First-principles data

Crystal, System, Theory, Remark, "E_reaction (passivation, N2 reservoir) at E_F = E_midgap of amorphous InGaZnO4, negative for exothermic [eV]", "Passivation reaction energy with NH3 as source and 3/2 H2 as by-product, E_F at mid-gap of amorphous InGaZnO4 (negative if exothermic) [eV]"
V_O with added N near the a-Al2O3/a-InGaZnO4 interface, 2.0 Å into the amorphous Al2O3 from interface 1, hybrid DFT (HSE06), one site in one model; a lower state of another sort isn't counted; a lower structure may be missing; the defect moves or rebonds away from this site; includes a wider rearrangement of the stack; an unsure charge correction; not checked against measurements, 0.26, 1.37